First-principles data

## Ni2MnGe [Cmcm]
DFT (r2SCAN) results
mean Bader effective charge QB of Ni: -0.33 e
mean Bader effective charge QB of Mn: 0.77 e
mean Bader effective charge QB of Ge: -0.11 e

## Ag6ZnF8 [R-3]
DFT (r2SCAN) results
mean Bader effective charge QB of Ag: 0.75 e
mean Bader effective charge QB of Zn: 1.50 e
mean Bader effective charge QB of F: -0.75 e

## LiHgSBr [Pmma]
r2SCAN+rVV10 results
mean Bader effective charge QB of Li: 0.89 e
mean Bader effective charge QB of Hg: 0.60 e
mean Bader effective charge QB of S: -0.73 e
mean Bader effective charge QB of Br: -0.76 e

## La3CoIn [R-3c]
DFT (r2SCAN) results
mean Bader effective charge QB of La: 1.03 e
mean Bader effective charge QB of Co: -1.24 e
mean Bader effective charge QB of In: -1.86 e

## CaAu5Ge2 [Immm]
DFT (r2SCAN) results
mean Bader effective charge QB of Ca: 1.51 e
mean Bader effective charge QB of Au: -0.44 e
mean Bader effective charge QB of Ge: 0.36 e

## Mn2PtZn [F-43m]
DFT (r2SCAN) results
mean Bader effective charge QB of Mn: 0.63 e
mean Bader effective charge QB of Pt: -1.47 e
mean Bader effective charge QB of Zn: 0.20 e

## Fe2NiB2 [P4/mbm]
DFT (r2SCAN) results
mean Bader effective charge QB of Fe: 0.60 e
mean Bader effective charge QB of Ni: -0.08 e
mean Bader effective charge QB of B: -0.56 e

## GdCl4 [C2/m]
r2SCAN+rVV10 results
mean Bader effective charge QB of Gd: 2.10 e
mean Bader effective charge QB of Cl: -0.53 e

## SrZnGa3 [I4mm]
DFT (r2SCAN) results
mean Bader effective charge QB of Sr: 1.36 e
mean Bader effective charge QB of Zn: -0.34 e
mean Bader effective charge QB of Ga: -0.34 e

## MnPd6Sb [P4/mmm]
DFT (r2SCAN) results
mean Bader effective charge QB of Mn: 0.96 e
mean Bader effective charge QB of Pd: -0.28 e
mean Bader effective charge QB of Sb: 0.72 e

## AgHgGe2O6 [C2/c]
DFT (r2SCAN) results
mean Bader effective charge QB of Ag: 1.10 e
mean Bader effective charge QB of Hg: 1.10 e
mean Bader effective charge QB of Ge: 2.47 e
mean Bader effective charge QB of O: -1.19 e

## AgTa2F12 [P-1]
r2SCAN+rVV10 results
mean Bader effective charge QB of Ag: 1.37 e
mean Bader effective charge QB of Ta: 3.28 e
mean Bader effective charge QB of F: -0.66 e

## C8H12ClN3O3S [P2_1]
r2SCAN+rVV10 results
mean Bader effective charge QB of C: 0.67 e
mean Bader effective charge QB of H: 0.24 e
mean Bader effective charge QB of O: -1.17 e
mean Bader effective charge QB of N: -1.31 e
mean Bader effective charge QB of S: 0.00 e
mean Bader effective charge QB of Cl: -0.76 e

## Ba3Sc(CO3)F7 [Cmcm]
DFT (r2SCAN) results
mean Bader effective charge QB of Ba: 1.73 e
mean Bader effective charge QB of Sc: 2.21 e
mean Bader effective charge QB of C: 2.34 e
mean Bader effective charge QB of O: -1.32 e
mean Bader effective charge QB of F: -0.83 e

## NbPd9Sn2 [P4/mmm]
DFT (r2SCAN) results
mean Bader effective charge QB of Nb: 1.54 e
mean Bader effective charge QB of Pd: -0.35 e
mean Bader effective charge QB of Sn: 0.81 e

## Mg2NbVO6 [R3]
r2SCAN+U results
mean Bader effective charge QB of Mg: 1.76 e
mean Bader effective charge QB of Nb: 2.86 e
mean Bader effective charge QB of V: 1.98 e
mean Bader effective charge QB of O: -1.39 e

## Sr2Cr2O7 [P-1]
r2SCAN+U results
mean Bader effective charge QB of Sr: 1.68 e
mean Bader effective charge QB of Cr: 2.08 e
mean Bader effective charge QB of O: -1.07 e

## ZrTeS4 [Pmn2_1]
r2SCAN+rVV10 results
mean Bader effective charge QB of Zr: 2.18 e
mean Bader effective charge QB of Te: 1.31 e
mean Bader effective charge QB of S: -0.87 e

## Ba2RhF8 [C2/m]
DFT (r2SCAN) results
mean Bader effective charge QB of Ba: 1.75 e
mean Bader effective charge QB of Rh: 2.04 e
mean Bader effective charge QB of F: -0.69 e

## NaHf2(AsO4)3 [R-3c]
DFT (r2SCAN) results
mean Bader effective charge QB of Na: 0.91 e
mean Bader effective charge QB of Hf: 2.83 e
mean Bader effective charge QB of As: 2.94 e
mean Bader effective charge QB of O: -1.28 e

## Ba2GeTe5 [Pnma]
r2SCAN+rVV10 results
mean Bader effective charge QB of Ba: 1.40 e
mean Bader effective charge QB of Ge: 0.43 e
mean Bader effective charge QB of Te: -0.64 e

## GaPO4 (gallium orthophosphate) [P2_1]
DFT (r2SCAN) results
mean Bader effective charge QB of Ga: 2.09 e
mean Bader effective charge QB of P: 3.92 e
mean Bader effective charge QB of O: -1.50 e

## C18H12BeN2O2S2 [Aea2]
r2SCAN+rVV10 results
mean Bader effective charge QB of N: -1.45 e
mean Bader effective charge QB of H: 0.08 e
mean Bader effective charge QB of Be: 1.75 e
mean Bader effective charge QB of C: 0.13 e
mean Bader effective charge QB of O: -1.38 e
mean Bader effective charge QB of S: 0.32 e

## YPtCuSn2 [I-4m2]
DFT (r2SCAN) results
mean Bader effective charge QB of Y: 1.72 e
mean Bader effective charge QB of Pt: -1.27 e
mean Bader effective charge QB of Cu: -0.14 e
mean Bader effective charge QB of Sn: -0.15 e